{"formula": "RbGeIO6", "sg": "P312", "xc": "DFT (r2SCAN)", "first moment of the normalized rubidium partial phonon density of states [cm⁻¹]": 81, "first moment of the normalized germanium partial phonon density of states [cm⁻¹]": 276, "first moment of the normalized iodine partial phonon density of states [cm⁻¹]": 274, "first moment of the normalized oxygen partial phonon density of states [cm⁻¹]": 482}
{"formula": "Cd(CH4N2S)2(SCN)2", "sg": "P-1", "xc": "r²SCAN+rVV10", "first moment of the normalized cadmium partial phonon density of states [cm⁻¹]": 95, "first moment of the normalized carbon partial phonon density of states [cm⁻¹]": 829, "first moment of the normalized nitrogen partial phonon density of states [cm⁻¹]": 621, "first moment of the normalized hydrogen partial phonon density of states [cm⁻¹]": 1687, "first moment of the normalized sulfur partial phonon density of states [cm⁻¹]": 240}
{"formula": "LaAg3Se3", "sg": "R-3", "xc": "r²SCAN+rVV10", "first moment of the normalized silver partial phonon density of states [cm⁻¹]": 73, "first moment of the normalized lanthanum partial phonon density of states [cm⁻¹]": 107, "first moment of the normalized selenium partial phonon density of states [cm⁻¹]": 136}
{"formula": "LiSr3NbO6", "sg": "R-3c", "xc": "DFT (r2SCAN)", "first moment of the normalized lithium partial phonon density of states [cm⁻¹]": 242, "first moment of the normalized strontium partial phonon density of states [cm⁻¹]": 145, "first moment of the normalized niobium partial phonon density of states [cm⁻¹]": 248, "first moment of the normalized oxygen partial phonon density of states [cm⁻¹]": 364}
{"formula": "magnesium hexafluorogermanate", "sg": "R-3", "xc": "DFT (r2SCAN)", "first moment of the normalized magnesium partial phonon density of states [cm⁻¹]": 338, "first moment of the normalized germanium partial phonon density of states [cm⁻¹]": 321, "first moment of the normalized fluorine partial phonon density of states [cm⁻¹]": 343}
{"formula": "Cd4ZnO5", "sg": "R3m", "xc": "DFT (r2SCAN)", "first moment of the normalized cadmium partial phonon density of states [cm⁻¹]": 120, "first moment of the normalized zinc partial phonon density of states [cm⁻¹]": 157, "first moment of the normalized oxygen partial phonon density of states [cm⁻¹]": 401}
{"formula": "Hf2ZrN2", "sg": "R-3m", "xc": "DFT (r2SCAN)", "first moment of the normalized hafnium partial phonon density of states [cm⁻¹]": 137, "first moment of the normalized zirconium partial phonon density of states [cm⁻¹]": 207, "first moment of the normalized nitrogen partial phonon density of states [cm⁻¹]": 475}
{"formula": "CuSbAs2", "sg": "I-42d", "xc": "r²SCAN+rVV10", "first moment of the normalized copper partial phonon density of states [cm⁻¹]": 149, "first moment of the normalized antimony partial phonon density of states [cm⁻¹]": 130, "first moment of the normalized arsenic partial phonon density of states [cm⁻¹]": 162}
{"formula": "sodium acid fluoride", "sg": "Pnnm", "xc": "DFT (r2SCAN)", "first moment of the normalized sodium partial phonon density of states [cm⁻¹]": 198, "first moment of the normalized hydrogen partial phonon density of states [cm⁻¹]": 1307, "first moment of the normalized fluorine partial phonon density of states [cm⁻¹]": 267}
{"formula": "Cs4Mn2PdF12", "sg": "I41/amd", "xc": "r²SCAN+U", "first moment of the normalized cesium partial phonon density of states [cm⁻¹]": 65, "first moment of the normalized manganese partial phonon density of states [cm⁻¹]": 290, "first moment of the normalized palladium partial phonon density of states [cm⁻¹]": 179, "first moment of the normalized fluorine partial phonon density of states [cm⁻¹]": 265}
{"formula": "ScTiSbO6", "sg": "P-31c", "xc": "DFT (r2SCAN)", "first moment of the normalized scandium partial phonon density of states [cm⁻¹]": 239, "first moment of the normalized titanium partial phonon density of states [cm⁻¹]": 302, "first moment of the normalized antimony partial phonon density of states [cm⁻¹]": 232, "first moment of the normalized oxygen partial phonon density of states [cm⁻¹]": 457}
{"formula": "IrGeP", "sg": "Pmn21", "xc": "DFT (r2SCAN)", "average phonon wavenumber [cm⁻¹]": 239, "Debye temp. (from avg. phonon frequency) [K]": 458, "widest gap in the phonon density of states [cm⁻¹]": 22, "energy of zero-point lattice vibrations [meV per atom]": 44.4, "constant-volume specific heat capacity at 298 K [kJ/(kg K)]": 0.223}
{"formula": "Gd2S3-type scandium sesquioxide", "sg": "Pnma", "xc": "DFT (r2SCAN)", "first moment of the normalized scandium partial phonon density of states [cm⁻¹]": 277, "first moment of the normalized oxygen partial phonon density of states [cm⁻¹]": 428}
{"formula": "Li3VO4·6H2O", "sg": "R3", "xc": "DFT (r2SCAN)", "first moment of the normalized lithium partial phonon density of states [cm⁻¹]": 393, "first moment of the normalized vanadium partial phonon density of states [cm⁻¹]": 411, "first moment of the normalized oxygen partial phonon density of states [cm⁻¹]": 404, "first moment of the normalized hydrogen partial phonon density of states [cm⁻¹]": 1672}
{"formula": "10H-zinc monosulfide", "sg": "P63mc", "xc": "DFT (r2SCAN)", "first moment of the normalized zinc partial phonon density of states [cm⁻¹]": 151, "first moment of the normalized sulfur partial phonon density of states [cm⁻¹]": 277}
{"formula": "ordered Ba0.8Ca0.2F2", "sg": "I4/m", "xc": "DFT (r2SCAN)", "first moment of the normalized barium partial phonon density of states [cm⁻¹]": 111, "first moment of the normalized calcium partial phonon density of states [cm⁻¹]": 186, "first moment of the normalized fluorine partial phonon density of states [cm⁻¹]": 225}
{"formula": "InSe2O5F", "sg": "C2221", "xc": "DFT (r2SCAN)", "first moment of the normalized indium partial phonon density of states [cm⁻¹]": 168, "first moment of the normalized selenium partial phonon density of states [cm⁻¹]": 251, "first moment of the normalized oxygen partial phonon density of states [cm⁻¹]": 426, "first moment of the normalized fluorine partial phonon density of states [cm⁻¹]": 269}
{"formula": "cubic tin(IV) oxide", "sg": "Pa-3", "xc": "DFT (r2SCAN)", "first moment of the normalized tin partial phonon density of states [cm⁻¹]": 203, "first moment of the normalized oxygen partial phonon density of states [cm⁻¹]": 472}
{"formula": "rutile molybdenum(IV) oxide", "sg": "P42/mnm", "xc": "r²SCAN+U", "average phonon wavenumber [cm⁻¹]": 371, "Debye temp. (from avg. phonon frequency) [K]": 711, "widest gap in the phonon density of states [cm⁻¹]": 0, "energy of zero-point lattice vibrations [meV per atom]": 69.0, "constant-volume specific heat capacity at 298 K [kJ/(kg K)]": 0.443}
{"formula": "BeP2", "sg": "C2/c", "xc": "DFT (r2SCAN)", "first moment of the normalized beryllium partial phonon density of states [cm⁻¹]": 540, "first moment of the normalized phosphorus partial phonon density of states [cm⁻¹]": 329}
{"formula": "Rb2USi4O12", "sg": "P-1", "xc": "DFT (r2SCAN)", "first moment of the normalized rubidium partial phonon density of states [cm⁻¹]": 67, "first moment of the normalized uranium partial phonon density of states [cm⁻¹]": 152, "first moment of the normalized silicon partial phonon density of states [cm⁻¹]": 600, "first moment of the normalized oxygen partial phonon density of states [cm⁻¹]": 486}
{"formula": "ScPtZn", "sg": "Cmcm", "xc": "DFT (r2SCAN)", "first moment of the normalized scandium partial phonon density of states [cm⁻¹]": 203, "first moment of the normalized platinum partial phonon density of states [cm⁻¹]": 96, "first moment of the normalized zinc partial phonon density of states [cm⁻¹]": 149}
{"formula": "double perovskite Ca2LuNbO6", "xc": "DFT (r2SCAN)", "first moment of the normalized calcium partial phonon density of states [cm⁻¹]": 206, "first moment of the normalized lutetium partial phonon density of states [cm⁻¹]": 139, "first moment of the normalized niobium partial phonon density of states [cm⁻¹]": 251, "first moment of the normalized oxygen partial phonon density of states [cm⁻¹]": 403}
{"formula": "Ba6TeSe5", "sg": "C2/m", "xc": "r²SCAN+rVV10", "first moment of the normalized barium partial phonon density of states [cm⁻¹]": 86, "first moment of the normalized tellurium partial phonon density of states [cm⁻¹]": 91, "first moment of the normalized selenium partial phonon density of states [cm⁻¹]": 107}
{"formula": "Dy3AlC", "sg": "Pm-3m", "xc": "DFT (r2SCAN)", "first moment of the normalized dysprosium partial phonon density of states [cm⁻¹]": 101, "first moment of the normalized aluminum partial phonon density of states [cm⁻¹]": 182, "first moment of the normalized carbon partial phonon density of states [cm⁻¹]": 433}
{"formula": "K3Ba2US6", "sg": "C2/m", "xc": "r²SCAN+rVV10", "first moment of the normalized potassium partial phonon density of states [cm⁻¹]": 115, "first moment of the normalized barium partial phonon density of states [cm⁻¹]": 93, "first moment of the normalized uranium partial phonon density of states [cm⁻¹]": 113, "first moment of the normalized sulfur partial phonon density of states [cm⁻¹]": 200}
{"formula": "YbGa4", "sg": "C2/m", "xc": "DFT (r2SCAN)", "first moment of the normalized ytterbium partial phonon density of states [cm⁻¹]": 59, "first moment of the normalized gallium partial phonon density of states [cm⁻¹]": 144}
{"formula": "Ba2V2O7", "sg": "P-1", "xc": "DFT (r2SCAN)", "first moment of the normalized barium partial phonon density of states [cm⁻¹]": 97, "first moment of the normalized vanadium partial phonon density of states [cm⁻¹]": 393, "first moment of the normalized oxygen partial phonon density of states [cm⁻¹]": 413}
{"formula": "enargite-type Cu3SbS4", "xc": "DFT (r2SCAN)", "average phonon wavenumber [cm⁻¹]": 186, "Debye temp. (from avg. phonon frequency) [K]": 357, "widest gap in the phonon density of states [cm⁻¹]": 78, "energy of zero-point lattice vibrations [meV per atom]": 34.6, "constant-volume specific heat capacity at 298 K [kJ/(kg K)]": 0.417}
{"formula": "CaPdIrO6", "sg": "P-31c", "xc": "DFT (r2SCAN)", "first moment of the normalized calcium partial phonon density of states [cm⁻¹]": 197, "first moment of the normalized palladium partial phonon density of states [cm⁻¹]": 259, "first moment of the normalized iridium partial phonon density of states [cm⁻¹]": 194, "first moment of the normalized oxygen partial phonon density of states [cm⁻¹]": 458}
{"formula": "Zr8C4O", "sg": "P-4m2", "xc": "DFT (r2SCAN)", "first moment of the normalized zirconium partial phonon density of states [cm⁻¹]": 181, "first moment of the normalized carbon partial phonon density of states [cm⁻¹]": 516, "first moment of the normalized oxygen partial phonon density of states [cm⁻¹]": 346}
{"formula": "zero-dimensional perovskite Cs4SnBr6", "xc": "r²SCAN+rVV10", "first moment of the normalized cesium partial phonon density of states [cm⁻¹]": 54, "first moment of the normalized tin partial phonon density of states [cm⁻¹]": 88, "first moment of the normalized bromine partial phonon density of states [cm⁻¹]": 74}